Relaxed structures from a DFT study of an interstitial O2 molecule in amorphous Ga-Zn oxide (Ga:Zn = 2:1)

They can include metastable forms and reference structures, such as a clean host or a free molecule. Learned potentials proposed many of the starting structures, and made any amorphous part.

A periodic cell (Ga48O98Zn24, charge -2), relaxed in HSE06:
170
Lattice="12.9038 0 0 0 12.9038 0 0 0 12.9038" pbc="T T T"
O 6.67 6.362 0.007
O 10.856 2.707 0.115
O 8.982 0.301 0.218
Ga 9.079 3.309 0.235
O 9.349 5.138 0.224
Ga 12.181 10.859 0.28
O 5.858 0.582 0.496
O 0.769 3.508 0.507
Ga 4.815 9.247 0.473
O 3.669 3.066 0.631
O 4.337 10.995 0.602
O 1.834 0.596 1.054
O 9.067 10.42 1.066
O 11.519 12.499 1.052
O 11.914 6.045 1.315
O 11.612 9.453 1.337
O 2.069 5.766 1.419
O 6.418 8.921 1.402
Ga 1.945 7.569 1.53
Ga 9.7 12.071 1.48
O 3.684 8.296 1.612
Ga 5.26 12.19 1.63
Ga 7.003 7.138 1.657
O 8.835 7.302 1.73
O 5.916 3.224 1.818
Ga 10.128 6.022 1.797
Zn 12.9 0.704 1.995
O 8.889 2.642 1.962
Zn 0.496 4.771 1.988
Ga 7.701 9.982 2.112
Ga 4.101 3.382 2.37
O 6.816 11.602 2.46
Zn 10.621 2.985 2.614
Ga 2.574 0.51 2.745
Ga 7.372 2.974 2.909
O 12.24 2.248 3.041
O 0.987 8.361 2.959
Ga 12.168 9.047 2.993
O 4.069 12.403 3.042
O 5.984 6.888 3.137
O 10.216 4.819 3.172
Ga 4.543 8.002 3.282
O 9.399 12.305 3.27
O 3.101 2.181 3.384
O 1.003 12.769 3.447
O 4.117 4.749 3.493
O 11.044 7.755 3.747
O 8.14 9.386 3.823
Ga 7.662 12.622 3.783
O 7.082 1.433 3.919
O 0.61 4.715 3.939
O 7.521 4.448 3.959
O 5.056 9.649 3.995
O 11.945 10.577 4.065
Zn 5.757 5.264 4.339
O 3.165 7.336 4.262
Ga 0.119 3.021 4.531
Zn 2.519 5.43 4.46
Zn 3.749 11.078 4.524
Ga 9.482 8.235 4.616
Ga 9.204 5.076 4.746
Zn 12.265 6.327 4.712
O 1.859 10.469 4.712
Zn 10.226 11.152 4.728
Ga 1.831 8.567 4.839
Ga 0.416 11.635 4.755
Ga 6.643 9.892 4.886
O 8.491 6.777 5.006
Ga 3.003 2.458 5.277
O 7.153 11.622 5.257
O 1.286 1.851 5.385
Zn 6.141 1.875 5.535
O 0.833 7.173 5.555
O 10.875 5.538 5.725
O 4.277 1.327 5.853
O 2.954 4.149 5.919
O 9.865 9.453 5.968
O 12.073 2.914 6.108
O 9.134 3.715 6.149
O 5.205 6.169 6.116
O 9.58 12.348 6.071
Zn 7.007 6.905 6.231
O 12.527 12.568 6.191
O 6.097 3.625 6.261
O 6.588 8.811 6.351
O 2.926 8.901 6.43
O 4.349 11.418 6.409
Zn 3.793 7.257 6.707
Ga 10.868 4.084 6.824
Ga 0.204 1.364 6.886
O 6.62 0.718 7.047
Zn 4.519 4.454 7.026
Ga 7.921 12.334 6.96
Ga 4.833 0.143 7.169
Ga 7.612 3.939 7.175
O 12.624 9.074 7.315
Ga 10.796 12.641 7.394
Zn 0.748 7.398 7.509
Ga 10.867 9.433 7.488
Ga 3.359 10.287 7.491
O 7.677 5.734 7.647
O 11.504 1.295 8.024
Ga 6.394 9.432 8.03
O 2.542 6.856 8.111
O 7.096 11.111 8.165
O 1.357 1.294 8.315
O 9.015 0.126 8.433
O 11.22 11.116 8.373
O 2.074 11.156 8.416
Zn 0.38 10.399 8.539
O 10.92 4.305 8.655
O 4.663 9.48 8.675
O 4.272 0.33 8.839
O 7.783 3.13 8.789
O 3.932 4.223 8.874
O 1.072 4.484 8.885
O 12.461 6.778 9.007
O 7.446 8.308 9.056
O 10.284 8.645 9.107
Ga 2.583 5.482 9.235
Ga 7.183 6.419 9.246
Zn 2.406 12.865 9.271
Ga 8.327 1.506 9.402
Zn 1.43 2.704 9.556
Ga 12.389 5.042 9.554
Zn 9.263 4.145 9.716
Ga 11.334 1.662 9.791
O 5.527 6.418 9.816
Ga 7.229 11.616 9.969
Ga 11.798 8.106 10.055
Ga 8.778 8.912 10.174
O 0.289 9.288 10.188
Zn 10.56 11.405 10.275
O 9.693 2.325 10.396
O 8.442 5.717 10.421
O 8.702 10.704 10.436
Ga 4.279 3.494 10.507
Ga 4.581 9.724 10.528
O 7.369 0.448 10.612
O 12.568 2.746 10.554
Zn 4.773 0.252 10.726
O 5.603 11.274 10.728
O 11.407 0.149 10.79
O 2.542 3.075 11.078
O 2.55 5.785 11.126
O 5.202 2.088 11.232
O 2.838 0.158 11.251
O 2.967 9.991 11.272
O 12.314 5.2 11.445
Ga 5.179 6.499 11.593
O 3.331 6.915 11.564
O 11.211 7.662 11.722
Ga 1.354 9.279 11.66
O 5.02 4.595 11.839
O 8.643 8.17 11.824
O 5.279 8.53 11.765
O 11.049 10.464 11.846
Ga 8.378 6.387 12.133
Ga 12.347 3.507 12.21
Zn 10.727 0.814 12.402
O 7.51 2.735 12.423
Ga 7.375 0.861 12.451
Zn 2.514 1.706 12.499
Zn 2.678 11.662 12.545
Ga 12.445 6.691 12.589
Zn 2.445 4.545 12.738
Ga 5.569 3.072 12.839
O 0.997 7.845 12.81
O 1.025 10.696 12.848
Zn 10.094 9.066 12.869
